Relaxed structures from a DFT study of Bi on P's site at the In core of the 90° Shockley partial in InP (F-43m)

They can include metastable forms and reference structures, such as a clean host or a free molecule. Learned potentials proposed many of the starting structures, and made any amorphous part.

The defect in the dipole's cell (BiIn288P287, charge -2), relaxed in r2SCAN:
576
Lattice="20.4103 -20.5032 0.021 22.9027 20.5032 -0.0398 0 0 16.707" pbc="T T T"
P 18.679 -10.674 0.007
P 25.877 -10.66 0.014
In 21.095 -9.821 0.012
In 28.279 -9.81 0.019
P 21.143 -7.263 0.029
P 28.306 -7.259 0.036
In 16.317 -6.366 0.038
In 23.556 -6.396 0.034
P 30.779 -3.856 0.047
P 23.71 -3.839 0.044
P 22.064 2.98 0.044
P 29.397 2.969 -0.014
P 15.008 3.107 0.016
In 24.49 3.849 0.043
In 17.385 3.902 0.048
P 17.438 6.444 0.035
P 24.598 6.409 0.021
P 31.885 6.36 0.009
In 27.023 7.249 0.021
In 12.657 7.269 -0.004
In 19.83 7.28 0.024
P 12.641 9.808 0.012
P 19.833 9.83 0.012
P 27.048 9.814 -0.005
In 15.048 10.608 0.028
In 22.226 10.688 -0.004
In 29.469 10.665 -0.004
P 22.164 13.244 -0.028
In 17.393 14.021 -0.025
In 30.707 -6.413 0.052
P 16.44 -3.802 0.082
In 18.903 -2.973 0.064
In 26.128 -2.961 0.053
P 19.275 -0.432 0.132
In 21.716 0.431 0.086
In 31.874 3.779 0.07
P 15.019 13.144 0.051
In 33.197 -3.109 0.225
In 14.565 0.603 0.29
P 34.001 -0.645 0.705
In 11.973 0.692 1.21
P 36.029 -0.655 1.653
P 11.462 3.118 1.948
In 12.651 -6.285 2.042
P 12.684 -3.696 1.994
In 36.537 -3.161 2.046
P 7.004 -0.475 1.987
In 4.618 0.413 1.993
In 40.848 0.444 2.008
P 4.389 2.973 2.033
In 35.544 3.728 2.042
In 6.771 3.863 2.01
P 35.519 6.326 2.046
In 28.188 14.078 2.049
P 20.831 16.645 2.031
In 23.214 17.512 2.02
P 22.848 20.061 2.007
P 17.622 -17.508 2.062
In 20.029 -16.648 2.068
P 19.916 -14.093 2.081
P 27.09 -14.089 2.07
In 15.033 -13.263 2.082
In 22.322 -13.238 2.084
P 15.04 -10.683 2.087
P 22.293 -10.681 2.098
P 29.444 -10.687 2.103
In 31.844 -9.869 2.114
In 10.212 -9.794 2.094
In 17.466 -9.821 2.097
In 24.695 -9.81 2.105
P 17.521 -7.255 2.118
P 24.736 -7.257 2.118
P 31.826 -7.338 2.134
P 10.217 -7.212 2.083
In 19.951 -6.403 2.12
In 27.138 -6.388 2.124
P 5.157 -3.869 2.064
P 20.108 -3.846 2.138
P 27.276 -3.837 2.134
In 7.576 -2.994 2.077
In 22.542 -2.971 2.133
P 30.134 -0.451 2.105
P 22.98 -0.435 2.116
In 25.447 0.426 2.09
P 18.49 2.974 2.142
P 25.723 2.982 2.107
In 20.891 3.839 2.133
In 28.19 3.79 2.122
In 13.831 3.979 2.083
P 20.998 6.401 2.113
P 28.247 6.368 2.095
P 13.851 6.508 2.105
In 30.682 7.209 2.119
In 9.071 7.273 2.056
In 16.259 7.281 2.126
In 23.401 7.262 2.107
P 16.246 9.82 2.128
P 23.421 9.824 2.086
P 30.701 9.793 2.08
In 18.635 10.672 2.102
In 25.831 10.67 2.078
P 18.579 13.22 2.084
P 25.775 13.23 2.053
In 20.962 14.091 2.064
In 34.236 -6.592 2.183
In 29.692 -2.983 2.171
In 15.21 -2.877 2.152
In 18.105 0.425 2.244
P 33.055 2.929 2.184
P 34.22 -4.081 2.292
P 15.661 -0.356 2.407
In 32.568 0.421 2.495
Bi 10.807 -0.32 3.652
In 37.037 0.396 3.938
P 39.555 -0.435 4.012
In 8.124 0.495 4.041
P 13.854 -7.186 4.15
In 11.344 -3.054 4.115
P 3.539 -0.455 4.129
In 1.132 0.43 4.124
P 7.932 3.039 4.111
P 36.833 2.952 4.115
In 39.267 3.823 4.104
In 10.331 3.867 4.099
P 10.266 6.429 4.134
In 34.307 7.219 4.147
P 29.42 13.212 4.138
In 24.566 14.089 4.143
P 24.423 16.645 4.116
In 19.626 17.533 4.106
P 21.233 -17.519 4.153
In 23.633 -16.661 4.152
P 16.273 -14.113 4.163
P 23.515 -14.106 4.169
In 18.691 -13.25 4.168
In 25.911 -13.245 4.167
P 11.419 -10.694 4.18
P 18.677 -10.688 4.18
P 25.866 -10.693 4.188
In 13.826 -9.773 4.165
In 21.093 -9.829 4.186
In 28.262 -9.841 4.193
P 21.147 -7.271 4.202
P 28.262 -7.303 4.212
In 30.656 -6.477 4.225
In 8.931 -6.414 4.175
In 16.306 -6.372 4.199
In 23.557 -6.393 4.205
P 8.866 -3.863 4.158
P 37.699 -3.902 4.177
P 16.432 -3.812 4.216
P 23.713 -3.842 4.215
In 3.921 -3.004 4.151
In 18.902 -2.976 4.22
In 26.132 -2.962 4.229
P 26.553 -0.431 4.207
In 21.791 0.427 4.203
P 29.378 2.937 4.228
P 22.093 2.979 4.206
P 14.964 3.103 4.196
In 24.518 3.835 4.198
In 17.359 3.882 4.228
P 31.887 6.328 4.224
P 17.436 6.433 4.217
P 24.608 6.399 4.186
In 27.03 7.238 4.178
In 12.645 7.309 4.186
In 19.829 7.272 4.202
P 12.632 9.844 4.192
P 19.835 9.824 4.187
P 27.045 9.804 4.163
In 15.047 10.622 4.226
In 29.465 10.648 4.163
In 22.228 10.683 4.176
P 22.167 13.239 4.154
In 17.38 14.052 4.177
P 30.709 -3.967 4.259
In 33.086 -3.08 4.344
P 19.369 -0.448 4.263
In 29.04 0.357 4.305
In 31.861 3.732 4.312
P 15.018 13.154 4.261
In 14.569 0.594 4.611
P 32.604 -0.675 4.701
In 12.078 0.627 6.032
P 36.234 -0.493 6.149
In 40.799 0.428 6.11
P 17.598 -17.518 6.233
In 20.015 -16.663 6.238
P 15.047 -10.665 6.248
P 5.176 -3.859 6.24
P 12.722 -3.7 6.228
In 7.594 -2.987 6.233
P 7.127 -0.448 6.185
In 4.718 0.419 6.209
P 4.415 2.975 6.214
P 11.488 3.125 6.219
In 6.791 3.874 6.219
P 35.551 6.379 6.236
In 9.087 7.277 6.224
P 25.788 13.235 6.231
In 20.968 14.105 6.238
In 28.202 14.084 6.227
P 20.83 16.662 6.201
In 23.215 17.526 6.201
P 22.841 20.074 6.156
P 19.905 -14.104 6.257
P 27.104 -14.079 6.256
In 15.058 -13.236 6.252
In 22.314 -13.247 6.257
P 22.284 -10.689 6.275
P 29.456 -10.681 6.276
In 10.216 -9.796 6.274
In 17.472 -9.819 6.267
In 24.684 -9.814 6.27
In 31.852 -9.845 6.306
P 17.521 -7.26 6.276
P 24.721 -7.263 6.296
P 31.837 -7.314 6.316
P 10.226 -7.211 6.262
In 19.948 -6.409 6.286
In 27.123 -6.395 6.299
In 12.663 -6.292 6.254
P 20.1 -3.855 6.297
P 27.248 -3.853 6.324
In 22.528 -2.978 6.296
In 36.508 -3.038 6.26
In 15.269 -2.91 6.322
In 29.624 -2.892 6.308
P 22.933 -0.441 6.295
In 25.352 0.438 6.274
P 18.522 2.974 6.305
P 25.702 2.99 6.293
In 20.919 3.84 6.297
In 28.156 3.833 6.295
In 35.604 3.807 6.253
In 13.849 4.016 6.279
P 21.015 6.403 6.287
P 28.232 6.402 6.277
P 13.858 6.539 6.279
In 30.669 7.232 6.295
In 16.27 7.295 6.305
In 23.418 7.262 6.277
P 16.255 9.832 6.316
P 23.432 9.824 6.262
P 30.7 9.811 6.258
In 18.647 10.672 6.276
In 25.842 10.672 6.252
P 18.592 13.217 6.258
In 34.23 -6.502 6.364
P 34.194 -3.976 6.441
P 30.209 -0.449 6.387
In 18.262 0.413 6.388
P 33.2 2.889 6.402
P 15.864 -0.419 6.55
In 33.843 0.37 6.591
P 10.732 -0.406 8.008
In 37.392 0.416 8.179
In 8.33 0.452 8.243
P 21.235 -17.519 8.32
In 23.634 -16.661 8.32
P 16.279 -14.089 8.345
P 23.521 -14.101 8.339
In 18.698 -13.239 8.348
In 25.906 -13.203 8.328
In 13.832 -9.81 8.342
P 13.881 -7.236 8.321
In 8.961 -6.369 8.347
P 37.704 -3.926 8.334
P 8.877 -3.805 8.336
In 3.959 -2.983 8.336
In 11.307 -2.903 8.253
P 3.587 -0.436 8.32
P 39.777 -0.449 8.268
In 1.147 0.431 8.287
In 28.818 0.388 8.271
P 36.879 2.943 8.325
P 7.972 3.005 8.293
In 10.331 3.93 8.312
In 39.286 3.854 8.298
P 10.268 6.471 8.324
In 34.288 7.217 8.327
P 27.057 9.83 8.346
In 22.241 10.696 8.349
In 29.479 10.677 8.345
P 29.447 13.247 8.319
P 22.182 13.253 8.327
In 17.389 14.036 8.345
In 24.583 14.105 8.32
P 24.453 16.663 8.289
In 19.641 17.499 8.304
P 11.412 -10.695 8.366
P 18.671 -10.679 8.361
P 25.877 -10.655 8.356
In 21.086 -9.827 8.363
In 28.279 -9.806 8.358
P 21.124 -7.27 8.384
P 28.3 -7.259 8.382
In 16.325 -6.404 8.374
In 23.534 -6.404 8.381
In 30.698 -6.405 8.396
P 16.472 -3.853 8.384
P 23.66 -3.852 8.399
P 30.763 -3.86 8.394
In 18.925 -2.992 8.394
In 26.065 -2.965 8.383
P 19.436 -0.472 8.444
P 26.381 -0.429 8.423
In 21.821 0.436 8.402
P 29.323 2.947 8.394
P 22.096 2.988 8.391
P 15.021 3.124 8.354
In 31.812 3.703 8.437
In 17.399 3.9 8.388
In 24.516 3.853 8.382
P 31.873 6.309 8.377
P 17.459 6.446 8.386
P 24.612 6.416 8.371
In 12.661 7.302 8.373
In 19.849 7.285 8.375
In 27.032 7.263 8.366
P 12.645 9.833 8.368
P 19.848 9.836 8.365
In 15.046 10.649 8.403
P 15.005 13.189 8.438
In 33.16 -3.068 8.587
In 14.62 0.59 8.579
P 33.9 -0.596 9.138
In 12.125 0.577 9.884
P 35.964 -0.626 10.04
P 12.761 -3.728 10.292
P 22.889 20.063 10.338
P 17.639 -17.501 10.41
In 20.046 -16.643 10.414
P 19.919 -14.089 10.431
P 27.088 -14.051 10.407
In 15.018 -13.273 10.434
In 22.327 -13.239 10.429
P 15.029 -10.691 10.439
P 22.287 -10.683 10.448
P 29.446 -10.66 10.449
In 24.688 -9.817 10.45
P 10.231 -7.182 10.439
In 12.674 -6.305 10.384
P 5.238 -3.809 10.428
In 36.497 -3.128 10.418
In 7.663 -2.905 10.45
P 29.931 -0.466 10.415
P 7.292 -0.358 10.438
In 4.826 0.432 10.393
In 40.898 0.456 10.353
P 4.405 2.977 10.384
P 11.452 3.028 10.387
In 35.519 3.705 10.402
In 6.763 3.908 10.352
In 13.812 3.942 10.425
P 35.5 6.307 10.404
In 9.066 7.308 10.395
P 23.443 9.84 10.44
P 30.707 9.811 10.434
In 25.852 10.701 10.432
P 18.59 13.212 10.438
P 25.817 13.265 10.41
In 20.972 14.086 10.419
In 28.235 14.13 10.409
P 20.85 16.641 10.387
In 23.231 17.513 10.377
In 31.856 -9.871 10.472
In 10.213 -9.773 10.453
In 17.457 -9.83 10.454
P 17.506 -7.265 10.478
P 24.717 -7.265 10.467
P 31.838 -7.343 10.47
In 19.934 -6.412 10.478
In 27.118 -6.404 10.463
P 20.075 -3.855 10.504
P 27.212 -3.854 10.469
In 22.502 -2.979 10.492
In 29.613 -3.009 10.47
In 15.285 -2.92 10.452
P 22.87 -0.437 10.539
In 18.303 0.422 10.521
In 25.272 0.463 10.502
P 18.522 2.98 10.479
P 25.693 3.002 10.487
In 20.917 3.848 10.48
In 28.153 3.841 10.477
P 21.017 6.408 10.465
P 28.234 6.411 10.464
P 13.849 6.479 10.463
In 30.678 7.221 10.464
In 16.256 7.264 10.47
In 23.418 7.278 10.458
P 16.251 9.807 10.478
In 18.64 10.662 10.454
In 34.219 -6.519 10.567
P 15.929 -0.436 10.551
P 33.014 2.857 10.574
P 34.153 -3.987 10.714
In 32.286 0.379 10.898
P 12.382 -0.455 12.232
In 37.096 0.426 12.248
P 39.583 -0.434 12.341
P 3.563 -0.443 12.433
In 1.159 0.437 12.448
In 39.288 3.841 12.447
In 19.634 17.529 12.449
P 21.238 -17.516 12.501
In 23.637 -16.659 12.501
P 16.278 -14.1 12.513
P 23.512 -14.106 12.518
In 18.697 -13.242 12.519
In 25.904 -13.245 12.517
P 11.418 -10.686 12.533
P 18.675 -10.68 12.539
P 25.854 -10.696 12.538
In 13.829 -9.773 12.521
In 21.091 -9.828 12.54
In 28.245 -9.849 12.538
P 13.854 -7.188 12.512
In 9.03 -6.239 12.528
P 30.621 -4.059 12.544
P 37.704 -3.904 12.512
P 9.066 -3.63 12.521
In 3.947 -2.987 12.503
In 11.649 -2.905 12.454
In 28.818 0.415 12.492
P 14.935 2.979 12.512
P 36.855 2.969 12.459
P 7.878 3.128 12.462
In 10.274 3.96 12.461
P 10.258 6.499 12.481
In 34.302 7.225 12.498
In 12.66 7.296 12.548
In 27.034 7.292 12.543
P 19.834 9.8 12.537
P 27.078 9.862 12.522
In 22.228 10.674 12.528
In 29.504 10.729 12.512
P 22.18 13.232 12.505
P 29.509 13.313 12.492
In 17.39 14.047 12.524
In 24.579 14.093 12.495
P 24.449 16.649 12.466
P 21.134 -7.27 12.562
P 28.242 -7.316 12.555
In 30.655 -6.573 12.563
In 16.303 -6.366 12.563
In 23.545 -6.404 12.559
P 16.417 -3.802 12.593
P 23.675 -3.849 12.577
In 18.886 -2.97 12.591
In 26.086 -2.981 12.563
P 26.417 -0.434 12.586
In 14.751 0.411 12.629
In 21.737 0.441 12.637
In 8.36 0.605 12.589
P 29.344 2.947 12.58
P 22.081 2.989 12.577
In 17.329 3.825 12.559
In 24.499 3.868 12.567
P 31.877 6.338 12.578
P 17.418 6.383 12.557
P 24.614 6.432 12.551
In 19.813 7.244 12.55
P 12.641 9.833 12.55
In 15.052 10.616 12.57
P 15.027 13.151 12.599
P 19.322 -0.437 12.681
In 31.843 3.749 12.66
In 32.917 -3.122 12.797
P 32.245 -0.637 13.421
In 10.815 0.599 13.887
P 30.214 -0.619 14.373
P 36.182 -0.497 14.399
In 40.808 0.435 14.437
P 6.984 -0.424 14.516
P 11.425 3.031 14.519
P 20.833 16.647 14.539
In 23.214 17.519 14.54
P 22.831 20.068 14.463
P 17.602 -17.514 14.578
In 20.018 -16.657 14.585
P 19.906 -14.1 14.607
P 27.083 -14.062 14.621
In 15.073 -13.221 14.606
In 22.315 -13.248 14.609
P 15.053 -10.651 14.607
P 22.281 -10.691 14.628
P 29.445 -10.656 14.628
In 10.214 -9.775 14.618
In 17.476 -9.8 14.628
In 24.683 -9.829 14.63
P 24.713 -7.277 14.648
P 10.225 -7.187 14.615
P 17.517 -7.236 14.648
In 12.664 -6.306 14.625
P 5.2 -3.849 14.585
P 12.73 -3.724 14.649
In 29.596 -3.107 14.629
In 36.509 -3.046 14.582
In 7.609 -2.914 14.577
In 4.618 0.424 14.57
P 4.381 2.983 14.58
In 28.129 3.846 14.641
In 35.642 3.835 14.595
In 6.753 3.892 14.584
In 13.816 3.855 14.608
P 13.833 6.412 14.622
P 21 6.402 14.644
P 28.229 6.413 14.632
P 35.563 6.399 14.583
In 16.234 7.232 14.643
In 9.059 7.309 14.572
In 23.403 7.267 14.637
In 30.662 7.259 14.64
P 16.244 9.777 14.649
P 23.431 9.828 14.619
P 30.698 9.836 14.607
In 18.633 10.641 14.621
In 25.843 10.682 14.61
P 18.591 13.19 14.599
P 25.799 13.242 14.586
In 20.965 14.089 14.583
In 28.214 14.099 14.574
In 31.855 -9.861 14.662
P 31.84 -7.326 14.673
In 34.238 -6.532 14.701
In 19.948 -6.396 14.652
In 27.116 -6.436 14.654
P 27.197 -3.886 14.66
P 20.088 -3.839 14.676
In 22.523 -2.975 14.673
In 15.234 -2.918 14.706
P 22.906 -0.432 14.715
In 25.329 0.454 14.696
P 33.229 2.931 14.74
P 18.485 2.975 14.662
P 25.681 3.001 14.659
In 20.891 3.84 14.658
P 34.199 -3.996 14.776
In 18.106 0.432 14.753
P 15.651 -0.383 14.867
In 33.887 0.445 15.042
P 10.511 -0.453 16.206
In 37.381 0.399 16.461
P 37.713 -3.938 16.649
In 11.251 -2.893 16.632
P 3.443 -0.471 16.634
P 39.772 -0.451 16.585
In 1.046 0.427 16.631
In 8.144 0.398 16.61
P 7.941 2.977 16.642
In 10.281 3.949 16.59
In 39.292 3.85 16.647
P 24.425 16.646 16.635
In 19.648 17.495 16.636
P 21.211 -17.518 16.678
In 23.609 -16.653 16.683
P 16.285 -14.09 16.697
P 23.513 -14.096 16.7
In 18.703 -13.236 16.701
In 25.903 -13.209 16.705
P 11.42 -10.679 16.707
In 13.84 -9.796 16.704
P 13.882 -7.222 16.697
In 8.941 -6.385 16.707
P 8.838 -3.827 16.683
In 3.929 -3.004 16.667
P 26.648 -0.433 16.68
In 29.149 0.415 16.666
P 36.887 2.932 16.663
P 10.246 6.483 16.652
In 34.31 7.24 16.676
P 29.43 13.23 16.672
In 24.565 14.092 16.668
